First-principles data

crystal	symmetry	case	theory	remark	result
a-In-Zn-O (cation ratio In:Zn = 1:1)	-	Zn atom (bonded to 4 O; 2.66 Å from the defect) at interstitial H (charge +1; as a hydroxyl; nearest metals Zn at 2.5 Å, Zn at 2.6 Å, Zn at 2.6 Å, Zn at 2.7 Å and Zn at 2.7 Å)	r²SCAN	not checked against measurements; a learned potential made the glass; the structure isn't a minimum in HSE06; includes a lasting rearrangement of the glass; without the cell's charged background, about 0.2 eV higher per unit of positive charge; with the core hole its sign may differ	initial-state Zn 1s core-level binding energy shift relative to the Zn average in the defect-free film 0.48 eV; initial-state ΔBE(Zn 1s) vs. the same atom without the defect 0.26 eV
interstitial H in amorphous InGaZnO4	-	charge -1, as a hydroxyl whose O is bonded to Ga at 1.95 Å, Ga at 1.95 Å, with the next O 2.19 Å from H	r²SCAN	a learned potential made the glass; this method's wavenumbers just missed their lab check	O-H stretching mode frequency (harmonic) 3566 1/cm; d_O-H 0.976 Å; H Bader charge 0.61 e
amorphous HfO₂ on an amorphous InGaZnO₄ substrate	-	O atom (bonded to 1 H at 0.97 Å and 2 Hf at 2.23 to 2.25 Å; bonded to the added H; at the interface) at interstitial H (charge +1; 0.4 Å into the amorphous HfO2 from the interface) in a stack	r2SCAN ΔSCF on HSE06 geometries	atoms' shifts narrowly missed their lab check; one small model of the interface; includes a wider rearrangement of the stack	E_B − ⟨E_B⟩ for O 1s (average taken inside the amorphous InGaZnO₄ without the defect) 0.94 eV
second intermediate in the aqueous oxidation of the Ge-Si bond of Ge(OH)3-SiH3 (a cluster model of SiGe) by peracetic acid	-	3 further explicit waters, etchant at 1 mol/L, multistep oxidation; at this point: with the bond whole	ωB97M-V/SMD//B3LYP-D4	-	bond order (Wiberg) of the Ge–Si linkage to the departing fragment 0.80; IAO-derived charge of the germanium center 1.23 e; intrinsic atomic orbital (IAO) charge of the departing silicon 0.64 e
Cl on O's site in a stack of monoclinic HfO2(010) between W(110) electrodes with 5.6 more O per nm²	-	2.1 Å from the electrode's outer plane at interface 1, at a site bonded to 2 Hf + 2 W, 9.4×10¹³ per cm²	LAK	one site in one model; the defect moves or rebonds away from this site; includes another atom's leaving its site; includes a wider rearrangement of the stack; only its sign was checked against measurements	electron barrier shift (positive for an increase in effective work function) -0.27 eV
CHCHCHCHCH on I-precovered Rh(111) (3.0 I/nm²)	-	1.01 nm² cell	rev-vdW-DF2	-	nearest-neighbour C_ads–Rh_surf distance 2.01 Å; maximum C-C bond length within the adsorbate 1.46 Å
Ru2B3	P63/mmc	r2SCAN structure	PBEsol + Boltzmann transport with a constant relaxation time	the same calculation in r2SCAN missed its lab check on Hall coefficients for a constant mean free path; a component's sign depends on the scattering that is assumed	ordinary R_H at 295 K (H ∥ a, low-field limit, negative if electron-like) 3.51 ×10⁻¹⁰ m³/C; low-field ordinary Hall coeff. (295 K, B ∥ c, n-type negative) 0.532 ×10⁻¹⁰ m³/C; direction-averaged ordinary low-field Hall coefficient R_H at 295 K (negative for electrons) 2.52 ×10⁻¹⁰ m³/C
the aqueous equilibrium [Fe(H2O)6]³⁺ + CH2N5⁻ ⇌ [Fe(CH3N5)(OH)(H2O)4]²⁺ + H2O	-	ligand, in any protonation state: 5-aminotetrazolate	r2SCAN-D4/SMD//B3LYP-D4 with 12 explicit outer waters	the same calculation in ωB97M-V/SMD missed its lab check; the method's mean absolute error on like measurements is 1.9 log units	decadic logarithm of the complexation constant at 25 °C 6.8
Re2C	P63/mmc	(10-11) top surface, current in that plane and perpendicular to [-12-10], single crystal with fully diffuse surfaces	r2SCAN + a Boltzmann size-effect model	not checked against measurements; its bulk resistivity comes from a calculation that missed its lab check	resistivity of a 5 nm wide square wire at 295 K 13.8 μΩ·cm; resistivity of a 10 nm wide square wire at 295 K 9.25 μΩ·cm; resistivity of a 20 nm wide square wire at 295 K 6.94 μΩ·cm
monoclinic hafnium oxide	-	Ti_{Hf}-Hᵢ pair, charge 0, spin 1/2, about C1 symmetry, nucleus: Ti with 7 O at 2.08 to 2.20 Å and 1 H at 2.20 Å, part of the defect and with the most spin	PBEsol on HSE06 geometries	transition-metal guests' couplings missed their lab check; much of the isotropic part may be the PAW potential's error; the orbital term is left out, and may be large	isotropic hyperfine parameter a for ⁴⁷Ti 34.0 MHz
V₂GaC MAX phase	-	(11-20) top surface, current along [1-100], single crystal with fully diffuse surfaces	r2SCAN + a Boltzmann size-effect model	not checked against measurements; its bulk resistivity comes from a calculation that missed its lab check	295 K resistivity of a 5 nm-thick film 27.0 μΩ·cm; 295 K resistivity of a 10 nm-thick film 22.3 μΩ·cm; 295 K resistivity of a 20 nm-thick film 19.8 μΩ·cm
1T-hafnium disulfide	P-3m1	Taᵢ	G0W0 from r2SCAN + r2SCAN+rVV10 relaxation energies	a lower state may be missing; spin-orbit coupling matters here, and is left out; less sure for a partly filled d or f shell; not converged with the cell's size; not checked against measurements	(+3/+2) level relative to the valence band maximum 1.24 eV
beta-ZrF₄ (100)	-	ligand transfer F* + GeCl4 → Cl* + GeFCl3, which hands Cl to a top Zr atom (originally bonded to 6 F), 1.54 nm² cell	r2SCAN+rVV10	-	Bader charge on the reacting Zr atom in the transition state 2.87 e; Bader charge on the reacting F atom in the transition state -0.74 e; Bader charge on the reacting Ge atom in the transition state 2.03 e; Bader charge on the reacting Cl atom in the transition state -0.54 e
single Mo adatom on W(110) with 0.25 ML Sb substituted into the top layer	-	-	r2SCAN+rVV10	this method missed its lab check on metal adatoms; the added element's arrangement is assumed; one such structure, met by chance	E_ad from the free atom, after surface incorporation or rearrangement -7.233 eV
antiferrodistortive strontium titanate	-	Al_{Ti}, charge 0, spin 1/2, about C1 symmetry	PBEsol on HSE06 geometries	this charge is never the stable one; some of the distortion may be the host's own	total net spin on aluminum atoms -0.01 electrons; total net spin on oxygen atoms 1.08 electrons; total net spin on strontium atoms -0.01 electrons; total net spin on titanium atoms -0.06 electrons
a-SiO₂ surface with OH coverage of 4.1 nm⁻²	-	etch step (*O)Si(OH)3 + H2O(g) → *OH + Si(OH)4(g) (H2O breaking the last Si-O back bond; once the site has reacted with 2 H2O), at the Si that starts bonded to O at 1.62, O at 1.63, O at 1.63 and O at 1.63 Å, whose 1.63 Å bond breaks, 1.45 nm² cell	RPBE//r2SCAN+rVV10	r2SCAN+rVV10 missed its lab check on barriers; a higher saddle may lie on the way; one patch of a glass that a learned potential made; one site of one small amorphous model; the surface is metastable, as it has a lower form	activation energy E_a with respect to the adsorbed reactant state 1.86 eV; saddle-point energy relative to the separated-reactant asymptote 1.57 eV; backward barrier from the surface-bound products 0.98 eV